Within r2SCAN with independent particles and HSE06's gap, at 589 nm, trigonal Ca2(O2)F2 (space group P-3m1) (gap: HSE06, wavelength: 589, thickness: 500) is found to have an index of refraction at λ = 589 nm (if hν is below the direct bandgap) of 1.58 and a birefringence at 589 nm (if below the direct band gap) of 0.076.
Within r2SCAN+rVV10 with independent particles and HSE06's gap, at 589 nm, orthorhombic TiP2Se2S4 (space group Fdd2) (gap: HSE06, wavelength: 589, thickness: 500) is found to have an index of refraction at λ = 589 nm (if hν is below the direct bandgap) of 3.23 and a birefringence at 589 nm (if below the direct band gap) of 0.766.
triclinic HgAsS3 (space group P-1) (gap: HSE06, wavelength: 589, thickness: 500) was studied in r2SCAN with independent particles and HSE06's gap, at 589 nm, where its index of refraction at λ = 589 nm (if hν is below the direct bandgap) equals 3.12 and its birefringence at 589 nm (if below the direct band gap) equals 0.217.
orthorhombic KSiBO4 (space group Pna21) (gap: HSE06, wavelength: 589, thickness: 500) was studied in r2SCAN with independent particles and HSE06's gap, at 589 nm, where its index of refraction at λ = 589 nm (if hν is below the direct bandgap) equals 1.58 and its birefringence at 589 nm (if below the direct band gap) equals 0.011.